| Formula | System | Functional | Remark | Average bond length in cation layer 1 from the surface (averaged over both surfaces) [Å] | Average bond length in cation layer 2 from the surface (averaged over both surfaces) [Å] | Average bond length in cation layer 3 from the surface (averaged over both surfaces) [Å] |
|---|---|---|---|---|---|---|
| vacuum-separated ZrO2 (111) slab containing 5 cation planes and constructed from the cubic structure (space group Fm-3m) | with 2 × (O replaced by NH) on each face per 45 Å² cell | r2SCAN+rVV10 | not checked against measurements; the film left that phase as it relaxed, and what it became depends on the search | 2.192 | 2.165 | 2.165 |